First-principles data

Zr<sub>2</sub>TiNbGe<sub>2</sub> (space group P-4m2, no. 115) was studied in HISS, where its theoretical VBM–CBM gap equals 0.0 eV.